Calculated properties

r²SCAN+D3(BJ)+SOC run on In2Sc3Lu2N7 in #160 (remark: doubtful: it includes the strain energy of another functional's geometry) finished: enthalpy of formation = -1.56 eV per atom
DFT (PBEsol) run on BaNiSn2 in R-3m finished: c13 = 39.07 GPa, c33 = 72.82 GPa, c44 = 39.32 GPa, free-carrier plasma energy averaged over all directions = 4.066 eV, ab-plane unscreened plasma frequency = 4.524 eV, c-axis Drude plasma frequency = 2.942 eV
r²SCAN-L run on YLuV2Se8 in I-4 (remark: doubtful: the gap is so narrow that the bands may be inverted) finished: hole conductivity effective mass (directional harmonic mean) = 1.101 m_e
MACE-MPA-0 (machine-learned potential) run on AuAgNa2Se2 in #187 finished: c44 = 6.12 GPa, ν_VRH = 0.393, polycrystalline longitudinal elastic wave velocity vl = 2.737 km/s, S-wave velocity of the polycrystalline material = 1.149 km/s, Debye characteristic temperature from elastic data = 133.6 K
rVV10 run on Cu3AgBr4Cl4 in C2/m finished: near-Fermi-level density of states (DOS, window half-width ≈ 0.4 eV) = 0.486 states/eV per atom, spin polarization ratio near the Fermi energy = -26.70 %, highest zone-center phonon frequency of the computed cell = 274.3 cm^-1, largest atomic spin magnetic moment = 0.473 Bohr magnetons, E_mix (ref. AgBrCl and CuBrCl, both P2/m) = 0.576 meV/atom
DFT-LDA run on CuNaC2 in #123 finished: volume = 15.9 Å^3/atom
PET-OMAD-S (machine-learned potential) run on InB4P4Sb in Imm2 finished: bulk modulus = 121 GPa
PET-OMat-S (machine-learned potential) run on Sn3TiS6Se2 in #12 finished: bulk modulus = 38 GPa
RS-DDH run on BaNaSF in #129, +2.4% uniaxial strain along [001] finished: computed lowest direct bandgap = 5.294 eV
mBJ run on LuScNb2O8 in I-4m2 finished: hole conductivity effective mass (directional harmonic mean) = 1.843 m_e
DFT (PBEsol) run on Ti4ZnC2Sb in P-6m2 finished: enthalpy of formation = -0.68 eV per atom
r²SCAN+rVV10 run on SrGe2Cl6 in #12 finished: average distance between Cl and its 3 nearest neighbours = 2.791 Å
mTASK run on TiSiC2 in P-4m2 finished: hole conductivity effective mass (directional harmonic mean) = 0.675 m_e
r²SCAN+rVV10 run on ordered SnSe1.25Te0.75 in #156 finished: enthalpy of formation = -0.11 eV per atom
r²SCAN+D3(BJ) run on MoSTe in #160, +2% biaxial strain in the (0001) plane, other dimensions held finished: E_strain = 10.60 meV/atom, mean in-plane normal stress in the tension-positive convention = 4.054 GPa
HSE12 run on ordered Ba0.5Sr0.5Ag2S2 in #12 finished: polycrystalline longitudinal elastic wave velocity vl = 4.006 km/s, S-wave velocity of the polycrystalline material = 2.138 km/s, Debye characteristic temperature from elastic data = 248.8 K
DFT (PBEsol) run on AuKC2 in #131, -2.4% biaxial strain in the (001) plane finished: frequency of the lowest Γ-point optical mode (negative values denote imaginary frequencies) = 25.51 cm^-1, average ε∞ = 4.621, polarization-averaged long-wavelength refractive index = 2.150, Δn (ne − no) = -0.517
N12 run on ordered Hf0.5Zr0.25Ti0.25O2 in #65 finished: volume = 11.8 Å^3/atom
HSE06 hybrid DFT run on Ir4Ru in I4/m finished: volume = 13.8 Å^3/atom
HSE06 hybrid DFT run on InK2H5 in #123 finished: computed band-gap energy = 2.15 eV
PET-OMat-S (machine-learned potential) run on Al4CuIr2Ru in #99 finished: frequency of the lowest Γ-point optical mode (negative values denote imaginary frequencies) = 79.26 cm^-1
PET-OMat-S (machine-learned potential) run on Sn3MgSSe3 in R3m finished: c44 = 21.90 GPa, ν_VRH = 0.282, polycrystalline longitudinal elastic wave velocity vl = 3.375 km/s, S-wave velocity of the polycrystalline material = 1.859 km/s, Debye characteristic temperature from elastic data = 209.3 K
HSE12 run on Zr2CSi in P63/mmc finished: computed band-gap energy = 0.00 eV
PET-MAD-S 1.6 (machine-learned potential) run on Cu2CdGeTe2Se2 in Fmm2 finished: volume = 25.9 Å^3/atom